Computed values

Within HSE, La3YSc2O9 [P3m1] is found to have a crystal density of 5.803 g cm⁻³, a ⟨d_NN⟩ of 2.248 Å, an a of 3.729 Å, a c-axis lattice parameter of 17.57 Å and a ⟨d⟩ from the Sc site to its 4 NNs of 2.137 Å.